Calculated properties

Within PBEsol, body-centered cubic Mo (sheared by +3% between the [110] and [001] axes) is found to have a bulk resistivity at room temperature of 5 μΩ·cm. When unstrained Mo (Im-3m) is measured, the resistivity is 5.2 μΩ cm (293 K).
CuAl2-type Ta2Ni [I4/mcm] was studied in r2SCAN, where its bulk resistivity at room temperature equals 41 μΩ·cm.
Nb₃ZrN₄ [#187] (fixed Hf₃ZrN₄ cell) was studied in PBEsol, where its bulk resistivity at room temperature equals 49 μΩ·cm.
Al [#225] was studied in r2SCAN, where its bulk resistivity at room temperature equals 2 μΩ·cm. Experimentally, it has a resistivity of 2.82 μΩ cm (bulk).